Within r2SCAN, interstitial hydrogen in amorphous indium gallium zinc oxide (In:Ga:Zn = 1:4:1) (charge -1, with H bonded to Ga at 1.63 Å, In at 2.03 Å, and 2.65 Å from the nearest O) (remark: a learned potential made the glass; this method's wavenumbers just missed their lab check) is found to have a highest-frequency H vibrational mode (harmonic) of 1680 cm-1 and a Bader charge of H of -0.46 e.
Within PBE0-D3(BJ), gaseous CuCp(CO) is found to have a dipole moment of 0.29 D, a HOMO eigenvalue of -6.39 eV, a computed E_gap (HOMO-LUMO) of 5.21 eV, a zero-point vibrational energy (ZPVE) of 240.9 kJ/mol, a standard molar entropy S°_m(298 K) of 347 J/(mol K) and a harmonic IR peak position of the most intense band of 2178 cm-1.
Within r2SCAN, F on O's site next to N on O's site in θ-Al2O3 (C2/m) (in its lowest form at each charge) (remark: its two charges lie on unlike sites or axes; not checked against measurements) is found to have a transition level ε(+/0) measured from the VBM of 1.10 eV, a pressure derivative of the (+1/0) level position above the valence-band maximum of 1 meV/GPa and a pressure coefficient of EC − ε(+1/0) of 43 meV/GPa.
Within r²SCAN ΔSCF on r²SCAN+rVV10 geometries, a surface Ti atom (bonded to 8 Si, and to Cl of the adsorbate; 0.1 Å above the adsorbate-free surface's top heavy atom; one of 2 alike) beside intact adsorbed TaCl5 on bare C54-TiSi2(001) (coverage 0.64 per nm²) (remark: its lab check passed, but had no case like this; the thin slab distorts; the surface is metastable, as it has a lower form; at best metastable, as a reacted form is lower) is found to have a Ti 2p3/2 chemical shift referenced to the substrate's own Ti 2p3/2 line of 0.72 eV, an initial-state component of the Ti 2p3/2 binding energy shift with respect to the substrate line of 1.06 eV and a ΔBE_final(Ti 2p3/2) vs. substrate peak of -0.34 eV.
A Zn atom (bonded to 5 O; 2.54 Å from the defect) at interstitial H (charge -1; as a hydroxyl; nearest metals Ga at 2.3 Å, Ga at 2.3 Å, Zn at 2.4 Å, Zn at 2.5 Å and In at 3.2 Å) in amorphous phase of InGaZnO4 (270 K/ps quench) was studied in r2SCAN (remark: such values missed their lab check; a learned potential made the glass; metals trap two of the electrons, and in HSE06 such forms are almost never as stable as charge +1; includes a lasting rearrangement of the glass; the sign means little, as η is near 1), where its QCC C_Q for Zn-67 equals 30.0 MHz and its electric field gradient asymmetry parameter equals 0.99.
Within RPBE//rev-vdW-DF2, atomic Ni adsorbed on Al/Ni-terminated NiAl(110) precovered with 5.3 Al(CH3) per nm² (0.94 nm² cell) (remark: the same calculation in rev-vdW-DF2 missed its lab check on clean surfaces) is found to have a formation energy relative to Ni(s) of -0.50 eV and a ΔE_ads relative to the clean surface (positive = weaker adsorption) of -1.36 eV.
The reaction Si-CH3 + H2 → Si-H + CH4 of one molecule with one Si-CH3 bond in Si22C22O33H66 supercell representing low-k OSG (SiCOH) with one terminal methyl per Si (at one 1.84 Å bond picked as typical, with the attacked Si bonded to 3 O and 1 C, and the leaving C to 3 H and 1 Si at angles of 111°, 111° and 111° to the bond) was studied in rev-vdW-DF2 on r²SCAN+rVV10 geometries (remark: the same calculation in r2SCAN+rVV10 missed its lab check on reaction energies; the glass is a bond-switching model), where its reaction energy ΔE (from the isolated molecule and bare glass, byproduct released as gas, negative if favorable) equals -0.06 eV.
Within transition-state theory on r²SCAN+rVV10, the reaction PCl3 → PCl2* + Cl* (opening one of the surface's Si-Si bonds) on Si(100)-(2×1), with one H on each dimer atom (1.18 nm² cell, gas at 10 Pa) (remark: this method missed its lab check on sticking probabilities; with estimated vibrations) is found to have a log10 of the pre-exponential factor for the reaction from the adsorbed state in s⁻¹ at 250 °C of 11.7 and a log10 k_fwd (k_fwd in s⁻¹, adsorbed reactant) at 250 °C of -2.5.
the bond scission of adsorbed CH3C(O)NCH that gives CH3C(O)NC* and H* on ruthenium (10-15) was studied in rev-vdW-DF2, where its transition-state C–H bond length for the bond being broken equals 1.52 Å, its rigid-slab imaginary frequency at the first-order saddle point, given as a positive number equals 837 cm-1, its Bader charge on the adsorbate in the transition state (net) equals -0.89 e and its zero-point energy correction to the forward activation energy equals -0.13 eV.
Within r²SCAN-D4//PBE0-D3(BJ), the gas-phase reaction AlCl2Br → AlCl2 + Br (remark: not checked against measurements) is found to have a bond dissociation enthalpy (BDE) at 298 K of 405.5 kJ/mol.
SiCl2CH3(a) → SiClCH3(a) + Cl(a) on the (110) face of CsCl-prototype RuSi terminated by both Ru and Si was studied in RPBE//rev-vdW-DF2, where its ETS − EIS, with the adsorbed reactant as initial state equals 0.78 eV.
atomic H on the stepped Ir(211) surface (1.4 H atoms/nm², most stable site) was studied in BEEF-vdW on rescaled rev-vdW-DF2 geometries (remark: the same calculation in rev-vdW-DF2 missed its lab check on pure metals), where its Ead of H with μ_H = ½ E(H2) (gas-phase molecule, Ead < 0 exothermic) equals -0.57 eV.
Within r2SCAN, SiC (P63mc) (4H polytype, in shear on (10-10) along [-12-10], other stresses relaxed) is found to have a volumetric strain at a shear strain of 21% of -0.3 %, a volumetric strain at a shear strain of 24.5% of -0.6 %, a volumetric strain at a shear strain of 28% of -1.0 %, a volumetric strain at a shear strain of 31.5% of -1.7 % and a volumetric strain at a shear strain of 35% of -2.6 %.
Within PBEsol, In-doped monoclinic ZrO2 (P21/c) with In on 6.25% of cation sites and charge-compensating vacancies on 1.56% of O sites (clamped to the polar phase's (001) plane at 0% biaxial strain, in its own lowest orientation, one quasi-random Zr30In2O63 cell) (remark: not checked against measurements) is found to have a pseudocubic lattice parameter, shortest axis of 5.060 Å, a middle pseudocubic lattice parameter of 5.257 Å and a maximum pseudocubic lattice parameter of 5.297 Å.
The reaction O-H* + MoO2Cl2 → O-MoO2Cl* + HCl at a full inhibitor layer of (dimethylamino)trimethylsilane (bound by SiMe3(NMe2) + H* → SiC3H9* + C2H7N; 2.7 per nm²), less one molecule per cell, on amorphous MoO3 with 4.1 OH per nm² (a model of molybdenum's native oxide) (1.46 nm² cell) was studied in ωB97M-V//r²SCAN+rVV10 (remark: not checked against measurements; from a constrained structure, not a true saddle; one patch of a glass that a learned potential made), where its ETS − E(separated reactants) equals -0.09 eV, its reaction barrier from the adsorbed state equals 0.88 eV and its ΔE‡ shift of the TS level by the inhibitor (inhibited − uninhibited, best site on each) equals -0.41 eV.
Within transition-state theory on r²SCAN+rVV10 (no better than guessing on published processes), the initial uptake of MoO2Cl2 after the inhibitor butanal (100 Pa; a layer with a one-molecule gap in each cell wherever it stays) on bare Mo(110) versus AlN(0001), with NH2 on three in four of the top Al atoms and NH3 on the rest (precursor at 10 Pa) (remark: this method missed its lab check on sticking probabilities; first steps on ideal surfaces, not a film's selectivity; the limits are for a further step that takes 1 s or no time; this approach missed its lab check on selectivity; uptake on AlN is rough; uptake on Mo(110) is rough) is found to have a lower estimate of log10 of the relative uptake rate, Mo(110) vs. AlN, at T = 250 °C of 2.1, a lower estimate of log10 of the relative uptake rate, Mo(110) vs. AlN, at T = 400 °C of 2.9, a lower estimate of log10 of the relative uptake rate, Mo(110) vs. AlN, at T = 550 °C of 3.4, an upper bound for the uptake rate on Mo(110) relative to that on AlN, as log10, at 250 °C of 5.4, an upper bound for the uptake rate on Mo(110) relative to that on AlN, as log10, at 400 °C of 5.5 and an upper bound for the uptake rate on Mo(110) relative to that on AlN, as log10, at 550 °C of 5.5.
Within transition-state theory with Eckart tunneling on ωB97M-V//ωB97X-D3(BJ), the gas-phase reaction TiI4 + CH3OH → Ti(CH3O)I3 + HI (remark: this method missed its lab check on rates) is found to have a decadic logarithm of the reaction rate constant in cm³ per molecule per second at 100 °C in the high-pressure limit of -16.2, a decadic logarithm of the reaction rate constant in cm³ per molecule per second at 200 °C in the high-pressure limit of -15.5, a decadic logarithm of the reaction rate constant in cm³ per molecule per second at 300 °C in the high-pressure limit of -15.0 and a decadic logarithm of the reaction rate constant in cm³ per molecule per second at 400 °C in the high-pressure limit of -14.6.
4H-SiC (P63mc) with Sb on 2.08% of the Si sites (1.0×10²¹ cm⁻³) (periodic array of neutral dopants, site beside 4 C (hexagonal), at the undoped r2SCAN lattice, site symmetry 3m, no spin-orbit coupling) was studied in r2SCAN (remark: the same calculation in HSE06 missed its lab check; another form is close in energy, and other methods may prefer it), where its conductivity effective mass along c (pristine host, rigid-band model, same electron density) equals 0.613 m0 and its optical effective mass perpendicular to the c axis (undoped host, rigid bands, same electron concentration) equals 0.374 m0.
Within r²SCAN + dilute-defect thermodynamics, a native Zr interstitial (Zr_i) in ZrSi2 (Cmcm) (in an open site, not as a dumbbell, lowest such form found) (remark: not checked against measurements) is found to have an effective formation energy at 300 °C in the stoichiometric crystal of 6.26 eV, an Arrhenius formation energy at 300 °C in Si-rich material (0.2 at.% excess Si) of 7.37 eV and an Arrhenius formation energy at 300 °C in Zr-rich material (0.2 at.% excess Zr) of 4.07 eV.
an isolated pair of neutral Ga and Sr atoms (lowest electronic state found, relative to the separate atoms) was studied in scalar-relativistic ωB97M-V (remark: not checked against measurements), where its energy relative to the separated atoms at R = 2 Å equals 4.219 eV, its energy relative to the separated atoms at R = 2.2 Å equals 2.098 eV, its energy relative to the separated atoms at R = 2.4 Å equals 0.973 eV and its energy relative to the separated atoms at R = 2.6 Å equals 0.446 eV.
Within PBE0-D3(BJ), the gas-phase reaction Hf(MeCp)(OMe)3 → Hf(MeCp)(OMe)2 + OMe is found to have a d_reactant(Hf-O), leaving ligand of 1.927 Å, a summed Wiberg-Mayer bond order to the departing ligand of 0.97, a reciprocal of the compliance constant of the bond that breaks of 345 N/m, a Bader fragment charge of the leaving ligand before dissociation of -0.67 e and a vertical electronic dissociation energy (unrelaxed fragments) of 492 kJ/mol.
pyrite-type NiP2 was studied in rev-vdW-DF2 (remark: not checked against measurements), where its free energy of formation from the elements (solid Ni + black phosphorus) at 200 °C, harmonic approximation equals -0.400 eV atom⁻¹, its free energy of formation from the elements (solid Ni + black phosphorus) at 300 °C, harmonic approximation equals -0.395 eV atom⁻¹ and its free energy of formation from the elements (solid Ni + black phosphorus) at 400 °C, harmonic approximation equals -0.389 eV atom⁻¹.
Within r²SCAN with spin–orbit coupling + Boltzmann transport with a constant mean free path, LiSr2Ge3 (Pnnm) (r2SCAN structure, axes c < a < b) (remark: the same calculation in r2SCAN missed its lab check; so anisotropic that a polycrystal's value can lie far from the mean; numerically unsure, as it hardly conducts in one direction) is found to have an apparent carrier concentration from the magnitude of the mean Hall coefficient at 295 K of 0.398 ×10²² cm⁻³.
The reaction O-[C3H9Si]* + SiH2I2 → O-SiH2I* + [C3H9Si]I at a full inhibitor layer of (dimethylamino)trimethylsilane (bound by SiMe3(NMe2) + H* → SiC3H9* + C2H7N; 0.7 per nm²) on SiOCH model surface of methylated a-SiO2 (2.8 Si-CH3/nm², 1.4 OH/nm²) (1.45 nm² cell, gas at 10 Pa) was studied in transition-state theory on rev-vdW-DF2//r²SCAN+rVV10 (remark: not checked against measurements; one patch of a glass that a learned potential made; the slab may have a lower form; with estimated vibrations), where its log10 of the net rate per site in s⁻¹ at 250 °C, ignoring competing reactions equals -18.4, its log10 of the net rate per site in s⁻¹ at 400 °C, ignoring competing reactions equals -14.6 and its log10 of the net rate per site in s⁻¹ at 550 °C, ignoring competing reactions equals -12.1.